[r2SCAN with HSE06 band edges] β-Si3N4 [P63/m], Re on Si's site, in the growth that favours it most, with chemical potentials relative to the elements of 0 eV for Re and -1.6 eV for Si (remark: not checked against measurements): ΔEf(q = +2) with the Fermi energy at the VBM = 1.37 eV, ΔEf(q = +1) with the Fermi energy at the VBM = 2.31 eV, ΔEf(q = 0) with the Fermi energy at the VBM = 4.65 eV, ΔEf(q = -1) with the Fermi energy at the VBM = 8.23 eV, ΔEf(q = -2) with the Fermi energy at the VBM = 13.24 eV, defect formation enthalpy with the Fermi energy at midgap = 4.65 eV
[r2SCAN with HSE06 band edges] beta-gallium oxide [C2/m], La_Ga, on the 4i site with 6 O neighbours at a mean 2.00 Å, in the growth that favours it most, with chemical potentials relative to the elements of -4.54 eV for La and -0.17 eV for Ga (remark: not converged with the cell's size; not checked against measurements): ΔEf(q = 0) with the Fermi energy at the VBM = 2.47 eV, defect formation enthalpy with the Fermi energy at midgap = 2.47 eV
[r2SCAN with HSE06 band edges] MgZn7Se8 [F-43m], La_Mg, an ordered alloy, in the growth that favours it most, with chemical potentials relative to the elements of -3.31 eV for La and -1.26 eV for Mg (remark: not checked against measurements): ΔEf(q = +1) with the Fermi energy at the VBM = 0.41 eV, ΔEf(q = -1) with the Fermi energy at the VBM = 6.07 eV, defect formation enthalpy with the Fermi energy at midgap = 1.66 eV
[HSE06] rutile magnesium fluoride, N_F, with the pure elements as reservoirs (remark: not checked against measurements): ΔEf(q = -1) with the Fermi energy at the VBM = 14.84 eV, ΔEf(q = -2) with the Fermi energy at the VBM = 23.14 eV
[r2SCAN with HSE06 band edges + a hydrogenic model with r2SCAN's band mass] 4H-SiC [P63mc], Sb on Si's site, on the 2b site with 4 C neighbours at a mean 1.89 Å, in the growth that favours it most, with chemical potentials relative to the elements of 0 eV for Sb and -0.59 eV for Si (remark: not checked against measurements): ΔEf(q = 0) with the Fermi energy at the VBM = 4.57 eV
[HSE06] HfO2 [Pca21], interstitial Ar, with the pure elements as reservoirs (remark: a lower state may be missing; the guest may have taken a host atom's site; not checked against measurements): ΔEf(q = +2) with the Fermi energy at the VBM = 4.30 eV
[r2SCAN+rVV10 with HSE06 band edges] tellurantimony (antimony telluride), Fe_Sb, in the growth that favours it most, with chemical potentials relative to the elements of -0.1 eV for Fe and -0.18 eV for Sb (remark: an unsure finite-size correction; not checked against measurements): ΔEf(q = 0) with the Fermi energy at the VBM = 0.58 eV, ΔEf(q = -1) with the Fermi energy at the VBM = 0.59 eV, defect formation enthalpy with the Fermi energy at midgap = 0.37 eV
[r2SCAN with HSE06 band edges] CuAu-ordered GaAlAs2 [P-4m2], Ru on Ga's site, an ordered alloy, in the growth that favours it most, with chemical potentials relative to the elements of -0.6 eV for Ru and -0.53 eV for Ga (remark: the defect may not keep this charge in a larger cell; not checked against measurements): ΔEf(q = -3) with the Fermi energy at the VBM = 8.30 eV
[HSE06] tungsten trioxide [P21/c], Ru_W, with the pure elements as reservoirs (remark: a hybrid suits this metal reservoir poorly; not checked against measurements): ΔEf(q = -2) with the Fermi energy at the VBM = 10.20 eV
[r2SCAN with HSE06 band edges] anatase titanium dioxide [I41/amd], As_i, in the growth that favours it most, with chemical potentials relative to the elements of 0 eV for As (remark: a lower state may be missing; not checked against measurements): ΔEf(q = +3) with the Fermi energy at the VBM = -5.67 eV
[r2SCAN+rVV10 with HSE06 band edges] wurtzite cadmium selenide [P63mc], Al_i, in the growth that favours it most, with chemical potentials relative to the elements of -0.44 eV for Al (remark: a lower state may be missing; not checked against measurements): ΔEf(q = +2) with the Fermi energy at the VBM = -0.21 eV
[r2SCAN with HSE06 band edges] silicon, Mn_Si, in the growth that favours it most, with chemical potentials relative to the elements of -0.83 eV for Mn and 0 eV for Si (remark: not checked against measurements): ΔEf(q = +1) with the Fermi energy at the VBM = 2.48 eV, ΔEf(q = 0) with the Fermi energy at the VBM = 2.78 eV, ΔEf(q = -1) with the Fermi energy at the VBM = 3.61 eV, ΔEf(q = -2) with the Fermi energy at the VBM = 5.15 eV, defect formation enthalpy with the Fermi energy at midgap = 2.78 eV